DFT results

With r²SCAN, we obtain for BaPbF4 in P4/mmm a net spin moment of 0.00 μ_B/atom.